Calculated properties

hexagonal tungsten monocarbide, +1.5% strain applied along the [11-20] axis | DFT (r2SCAN) | lattice constant a: 2.912 Å | lattice constant c: 2.832 Å | density: 15.49 g/cm³ | mean distance to the nearest neighbour: 2.196 Å | shortest distance from C to its first shell of neighbours: 2.196 Å | longest distance from C to its first shell of neighbours: 2.209 Å [measured: unstrained WC (P-6m2): density = 15.8 g/cm³ (ceramic, sintered); unstrained WC (hexagonal, P-6m2): a = 2.91, c = 2.84 Å]
InYCO (P63mc) | SevenNet-l3i5 (machine-learned potential) | formation energy: -1.16 eV/atom
Al2Cu3AgIr2 (R3m), ε_biax = +2% in the (0001) plane | PET-MAD-S 1.6 (machine-learned potential) | energy relative to the unstrained cell: 11.45 meV/atom | mean in-plane stress, positive in tension: 6.725 GPa
GeCl2F3I (Cmce) | r²SCAN+D3(BJ) | hole mass (harmonic mean over directions): 1.449 m_e
AlCuAg2 (P4/mmm) | DFT (r2SCAN) | volume: 15.2 Å³/atom
CrMnPt6 (P4/mmm) | DFT (LDA) | formation energy: -0.20 eV/atom
ScSeF (C2/m), lattice fixed to that of InSeF | DSH | calculated smallest direct gap: 4.394 eV
PtCoLa2C (P4/mmm), lattice fixed to that of La2CoAuC | r²SCAN+rVV10 | density of states within about 0.2 eV of the Fermi level: 0.496 states/eV per atom | largest spin moment on one atom: 0.000 μB
Cu2LuGeP (I4mm) | LDA (VWN) | density of states within about 0.2 eV of the Fermi level: 0.446 states/eV per atom
BiIn2TiTe6 (Cm) | r²SCAN+D3(BJ) | density of states within about 0.2 eV of the Fermi level: 0.460 states/eV per atom
Pt2Ru5Si2Ge2 (P3m1), at a pressure of 20 GPa | DFT (r2SCAN) | density of states within about 0.4 eV of the Fermi level: 0.548 states/eV per atom
GaCdAgTe2Se (Cc), ε_biax = +1.5% in the (100) plane | DFT (PBEsol) (remark: doubtful: the gap is so narrow that the bands may be crossed or inverted) | calculated smallest direct gap: 0.143 eV
ordered GeS0.5Te0.5 (R3m), ε_biax = +1.5% in the (0001) plane | optB86b-vdW | volume: 24.1 Å³/atom
SrCl2 (P63/mmc) | vdW-DF3-opt1 | formation energy: -2.63 eV/atom [measured: SrCl2 (Fm-3m): formation enthalpy = -829 kJ/mol (298 K)]
Sc4GaN5 (I-4m2), on the lattice of In4GaN5 | DFT (r2SCAN) | shear modulus (Hill average): 53.69 GPa | Young's modulus (Hill average): 140.4 GPa | elastic constant C11: 216.6 GPa | elastic constant C12: 48.51 GPa | elastic constant C13: 97.27 GPa
ordered V2Al0.5Ga0.5 (Cmmm) | PET-OMat-S (machine-learned potential) (remark: without LO-TO splitting) | highest zone-center phonon: 351 cm-1